Computed values

- hcp Sn (space group P63/mmc): PBEsol average DOS within approximately ±0.2 eV of the Fermi level 0.499 states/eV per atom, average Fermi velocity 12.88 10⁵ m/s, total energy with respect to the diamond structure 3.82 meV/atom